Computed values

dehydrated amorphous SiO2 surface exposing strained silicon atoms and bearing 1.4 free OH groups per square nanometer, C atom (in C5H7O2; bonded to O and 2 C; one of 2 alike) of reacted acetylacetone (enol) (split into C5H7O2 (on Si) and H (on O)), coverage = 0.69/nm2 / PBEsol ΔSCF on r²SCAN+rVV10 geometries (remark: not checked against measurements; one small patch, and a learned potential made the glass; the surface is metastable, as it has a lower form; other products may be lower; less sure, as electrons probably drifted into a level that the hole pulls down) / C 1s XPS binding-energy shift w.r.t. C bonded to O and 2 C in gas-phase 2,4-pentanedione (Hacac), bond lengths C-O 1.25 Å and C-C 1.43 to 1.50 Å: 0.64 eV